At the DFT (LDA) level, SbAlB<sub>2</sub>P<sub>4</sub> (Pm) (lattice fixed to that of GaAlB<sub>2</sub>P<sub>4</sub>) shows an average DOS within approximately ±0.2 eV of the Fermi level of 0.298 states/eV per atom.